Simulation summary

| Formula | Symmetry | Method | Result |
|---|---|---|---|
| orthorhombic PtMg2Ca | Cmcm, orthorhombic | r²SCAN | principal EFG component Vzz at the Ca site 3.25 ×10²¹ V/m²; Ca quadrupolar asymmetry parameter ηQ 0.74; Ca quadrupolar coupling magnitude 3.20 MHz; highest nuclear quadrupole resonance frequency of calcium 0.646 MHz; principal EFG component Vzz at the Mg site 1.29 ×10²¹ V/m²; Mg quadrupolar asymmetry parameter ηQ 0.77 |
| monoclinic Ca4SbAsI2 | P2/m, monoclinic | r2SCAN+rVV10 | principal EFG component Vzz at the Sb site 4.37 ×10²¹ V/m²; Sb quadrupolar asymmetry parameter ηQ 0.78; Sb quadrupolar coupling magnitude 57.4 MHz; highest nuclear quadrupole resonance frequency of antimony 15.7 MHz; principal EFG component Vzz at the As site 3.36 ×10²¹ V/m²; As quadrupolar asymmetry parameter ηQ 0.70 |
| tetragonal Cu3PdLa2P4 | P-4m2, tetragonal | r²SCAN | principal EFG component Vzz at the La site 1.07 ×10²¹ V/m²; La quadrupolar asymmetry parameter ηQ 0.76; La quadrupolar coupling magnitude 5.31 MHz; highest nuclear quadrupole resonance frequency of lanthanum 1.07 MHz |
| Ba2CeThP4 | P2/m | r2SCAN+rVV10 | principal EFG component Vzz at the Th site 11.3 ×10²¹ V/m²; Th quadrupolar asymmetry parameter ηQ 0.03; Th quadrupolar coupling magnitude 849 MHz; highest nuclear quadrupole resonance frequency of thorium 255 MHz |
| orthorhombic CrLiCs2S4 | Fddd, orthorhombic | r2SCAN+rVV10 | principal EFG component Vzz at the Cs site -8.19 ×10²¹ V/m²; Cs quadrupolar asymmetry parameter ηQ 0.94; Cs quadrupolar coupling magnitude 0.679 MHz; highest nuclear quadrupole resonance frequency of cesium 0.132 MHz; principal EFG component Vzz at the Li site -0.04 ×10²¹ V/m²; Li quadrupolar asymmetry parameter ηQ 0.39 |
| Sc6RhSb2 | P-62m | r²SCAN | principal EFG component Vzz at the Rh site 9.86 ×10²¹ V/m²; Rh quadrupolar asymmetry parameter ηQ 0.00; principal EFG component Vzz at the Sb site -1.02 ×10²¹ V/m²; Sb quadrupolar asymmetry parameter ηQ 0.00; Sb quadrupolar coupling magnitude 13.4 MHz; highest nuclear quadrupole resonance frequency of antimony 4.03 MHz |
| orthorhombic RuPr3O7 | Amm2, orthorhombic | r²SCAN | principal EFG component Vzz at the Ru site 8.72 ×10²¹ V/m²; Ru quadrupolar asymmetry parameter ηQ 0.09; Ru quadrupolar coupling magnitude 97.0 MHz; highest nuclear quadrupole resonance frequency of ruthenium 29.1 MHz |
| orthorhombic Sn4PtSr | Cmcm, orthorhombic | r²SCAN | principal EFG component Vzz at the Sr site -2.09 ×10²¹ V/m²; Sr quadrupolar asymmetry parameter ηQ 0.24; Sr quadrupolar coupling magnitude 15.4 MHz; highest nuclear quadrupole resonance frequency of strontium 2.56 MHz |
| tetragonal CuLi3I4 | I-42m, tetragonal | r2SCAN+rVV10 | principal EFG component Vzz at the Cu site 0.024 ×10²¹ V/m²; Cu quadrupolar asymmetry parameter ηQ 0.00; Cu quadrupolar coupling magnitude 0.129 MHz; highest nuclear quadrupole resonance frequency of copper 0.064 MHz; principal EFG component Vzz at the I site 13.1 ×10²¹ V/m²; I quadrupolar asymmetry parameter ηQ 0.07 |
| tetragonal Sn4PtRh3Ba2 | P-4m2, tetragonal | r²SCAN | principal EFG component Vzz at the Ba site -1.50 ×10²¹ V/m²; Ba quadrupolar asymmetry parameter ηQ 0.44; Ba quadrupolar coupling magnitude 8.55 MHz; highest nuclear quadrupole resonance frequency of barium 4.41 MHz |
| Ba2Au6GaAl | C2/m | r²SCAN | principal EFG component Vzz at the Ba site -1.32 ×10²¹ V/m²; Ba quadrupolar asymmetry parameter ηQ 0.69; Ba quadrupolar coupling magnitude 7.52 MHz; highest nuclear quadrupole resonance frequency of barium 4.05 MHz; principal EFG component Vzz at the Ga site -5.14 ×10²¹ V/m²; Ga quadrupolar asymmetry parameter ηQ 0.97 |
| C5H6ClN3O | Pnma | r2SCAN+rVV10 | principal EFG component Vzz at the O site 15.8 ×10²¹ V/m²; O quadrupolar asymmetry parameter ηQ 0.39; O quadrupolar coupling magnitude 9.79 MHz; highest nuclear quadrupole resonance frequency of oxygen 2.85 MHz; principal EFG component Vzz at the Cl site 34.4 ×10²¹ V/m²; Cl quadrupolar asymmetry parameter ηQ 0.25 |
| monoclinic La2BaF8 | C2/m, monoclinic | r²SCAN | principal EFG component Vzz at the Ba site -13.8 ×10²¹ V/m²; Ba quadrupolar asymmetry parameter ηQ 0.57; Ba quadrupolar coupling magnitude 78.6 MHz; highest nuclear quadrupole resonance frequency of barium 41.4 MHz; principal EFG component Vzz at the La site 6.02 ×10²¹ V/m²; La quadrupolar asymmetry parameter ηQ 0.39 |
| Mn2Co5SiB2 | P4/mbm | r²SCAN | principal EFG component Vzz at the B site -0.24 ×10²¹ V/m²; B quadrupolar asymmetry parameter ηQ 0.36; B quadrupolar coupling magnitude 0.234 MHz; highest nuclear quadrupole resonance frequency of boron 0.120 MHz |
| orthorhombic Ni2SrBa | Amm2, orthorhombic | r²SCAN | principal EFG component Vzz at the Ba site -6.56 ×10²¹ V/m²; Ba quadrupolar asymmetry parameter ηQ 0.70; Ba quadrupolar coupling magnitude 37.4 MHz; highest nuclear quadrupole resonance frequency of barium 20.2 MHz; principal EFG component Vzz at the Sr site -5.03 ×10²¹ V/m²; Sr quadrupolar asymmetry parameter ηQ 0.29 |
| orthorhombic CuIr6Rh5 | Immm, orthorhombic | r²SCAN | principal EFG component Vzz at the Cu site 1.01 ×10²¹ V/m²; Cu quadrupolar asymmetry parameter ηQ 0.24; Cu quadrupolar coupling magnitude 5.37 MHz; highest nuclear quadrupole resonance frequency of copper 2.71 MHz |
| Gd2OS2 | P21/c | r²SCAN | principal EFG component Vzz at the O site -0.95 ×10²¹ V/m²; O quadrupolar asymmetry parameter ηQ 0.40; O quadrupolar coupling magnitude 0.591 MHz; highest nuclear quadrupole resonance frequency of oxygen 0.172 MHz |
| Pd3B | P6322 | r²SCAN | principal EFG component Vzz at the Pd site 3.15 ×10²¹ V/m²; Pd quadrupolar asymmetry parameter ηQ 0.56; Pd quadrupolar coupling magnitude 50.3 MHz; highest nuclear quadrupole resonance frequency of palladium 14.3 MHz; principal EFG component Vzz at the B site 0.06 ×10²¹ V/m²; B quadrupolar asymmetry parameter ηQ 0.00 |
| orthorhombic SrAl2P2O8F2 | P2_12_12_1, orthorhombic | r²SCAN | principal EFG component Vzz at the Sr site 11.3 ×10²¹ V/m²; Sr quadrupolar asymmetry parameter ηQ 0.15; Sr quadrupolar coupling magnitude 83.3 MHz; highest nuclear quadrupole resonance frequency of strontium 13.9 MHz |
| monoclinic ZrTlS2F | P2_1/m, monoclinic | r²SCAN | principal EFG component Vzz at the Tl site 2.62 ×10²¹ V/m²; Tl quadrupolar asymmetry parameter ηQ 0.30; principal EFG component Vzz at the Zr site -5.24 ×10²¹ V/m²; Zr quadrupolar asymmetry parameter ηQ 0.11; Zr quadrupolar coupling magnitude 22.3 MHz; highest nuclear quadrupole resonance frequency of zirconium 6.68 MHz |
| tetragonal Ga3Ni4Sr2Ge | P-4m2, tetragonal | r²SCAN | principal EFG component Vzz at the Sr site -0.47 ×10²¹ V/m²; Sr quadrupolar asymmetry parameter ηQ 0.87; Sr quadrupolar coupling magnitude 3.49 MHz; highest nuclear quadrupole resonance frequency of strontium 0.544 MHz; principal EFG component Vzz at the Ge site -6.19 ×10²¹ V/m²; Ge quadrupolar asymmetry parameter ηQ 0.00 |
| tetragonal In3Pd4Mg | I4/mmm, tetragonal | r²SCAN | principal EFG component Vzz at the Mg site 0.02 ×10²¹ V/m²; principal EFG component Vzz at the Pd site 0.43 ×10²¹ V/m²; Pd quadrupolar asymmetry parameter ηQ 0.18; Pd quadrupolar coupling magnitude 6.82 MHz; highest nuclear quadrupole resonance frequency of palladium 2.03 MHz |
| monoclinic BaScAs2O8 | C2/m, monoclinic | r²SCAN | principal EFG component Vzz at the Ba site 14.5 ×10²¹ V/m²; Ba quadrupolar asymmetry parameter ηQ 0.83; Ba quadrupolar coupling magnitude 82.7 MHz; highest nuclear quadrupole resonance frequency of barium 45.9 MHz; principal EFG component Vzz at the Sc site -0.90 ×10²¹ V/m²; Sc quadrupolar asymmetry parameter ηQ 0.25 |
| hexagonal Ga3Pt2RuSc3 | P-62m, hexagonal | r²SCAN | principal EFG component Vzz at the Sc site -1.34 ×10²¹ V/m²; Sc quadrupolar asymmetry parameter ηQ 0.70; Sc quadrupolar coupling magnitude 7.13 MHz; highest nuclear quadrupole resonance frequency of scandium 1.45 MHz; principal EFG component Vzz at the Ru site 10.3 ×10²¹ V/m²; Ru quadrupolar asymmetry parameter ηQ 0.00 |